Compound & Symmetry & Functional & Result \\
\hline
Ag2HgSiTe3Se & Cm & r2SCAN+rVV10 & bulk modulus 38 GPa \\
PbTi$_{3}$O$_{7}$ (lead titanium oxide) & P2$_{1}$/m & HSE06 & theoretical smallest direct band-gap energy E$_{g}$,dir 3.63 eV \\
AsTe$_{2}$ & P$\bar{3}$m1 & rev-vdW-DF2 & average volume per atom 28.8 Å³/atom \\
Ca$_{2}$(O$_{2}$)F$_{2}$ & C2/m & r2SCAN+rVV10 & bulk modulus 98 GPa \\